Computed values

Formula & Space group & Case & Method & Remark & Net moment [μB/atom] \\
\hline
tetragonal CrGeAl$_{2}$ & I4/mmm, no. 139 & under 20 GPa & WC & - & 0.00 \\
orthorhombic PdCo$_{2}$PtGe$_{2}$ & Amm2, no. 38 & - & HSE06 hybrid DFT & - & 0.00 \\
cubic CrFe$_{2}$Pd & Fm$\bar{3}$m, no. 225 & - & TASK & not the ground state & 2.65 \\
orthorhombic ErSeBr & Pmmn, no. 59 & - & r²SCAN+D3(BJ) & not the ground state & 1.00 \\
cubic Laves phase uranium dialuminide & - & uniaxially strained by +1.6% along [001] & WC & - & 0.78 \\
monoclinic MnTiVO$_{4}$ & Cm, no. 8 & (010) plane strained biaxially by -0.8% & DFT (PBEsol) & - & 0.38 \\
cubic ZrRuCoGe & F$\bar{4}$3m, no. 216 & - & DFT-LDA & - & 0.19 \\
orthorhombic Fe$_{4}$PtNi & Cmmm, no. 65 & (001) plane strained biaxially by -0.8% & r2SCAN meta-GGA & - & 2.05 \\
rhombohedral Hf$_{2}$MnNi$_{3}$ & R$\bar{3}$m, no. 166 & parallel (FM) spin order & r2SCAN meta-GGA & - & 0.51 \\
trigonal Sc$_{2}$MnCo$_{3}$ & P$\bar{3}$m1, no. 164 & - & DFT (PBEsol) & - & 0.75 \\
Hf2VS2Se4 & P-3m1 & -1.6% uniaxial strain along [0001] & DFT (PBEsol) & - & 0.12 \\
tetragonal UAuP$_{2}$ & I4/mmm, no. 139 & - & DFT-LDA & doubtful & 0.00 \\
trigonal Mo$_{2}$VSe$_{2}$Te$_{4}$ & P3m1, no. 156 & (0001) plane strained biaxially by +1% & r²SCAN+rVV10 & - & 0.12 \\
tetragonal TaCo$_{6}$Cu & P4/mmm, no. 123 & uniaxially strained by +3% along [001] & DFT (PBEsol) & - & 0.91 \\
orthorhombic Mn$_{2}$Co$_{3}$PtNi$_{2}$ & Pmm2, no. 25 & - & DFT-LDA & - & 1.30 \\
rhombohedral CdMn$_{3}$Se$_{2}$Te$_{2}$ & R3m, no. 160 & - & r²SCAN+rVV10 & not the ground state & 1.88 \\